Simulation summary

* Ba$_{4}$O$_{3}$(O$_{2}$) (I4mm): HSE calculated least direct gap 3.42 eV
* TlNO$_{3}$ (R3m): HSE calculated least direct gap 4.82 eV